MACE-MPA-0 (machine-learned potential) predicts that ordered Cu2Sn0.5Si0.5O4 (space group P2/m, monoclinic) has a frequency of the lowest Γ-point optical mode (negative values denote imaginary frequencies) of 46.54 cm^-1.